Simulation summary

Crystal	System	Method	Remark	Bare-substrate work function [eV]
adsorbate-free Cu(111) surface	ordered monolayer of the thiol C12H10S (R-SH → RS* + ½ H2, R = biphenyl-4-yl), surface density 5.21 molecules per nm², 2 in each cell	BEEF-vdW on rev-vdW-DF2 geometries	not checked against measurements	4.99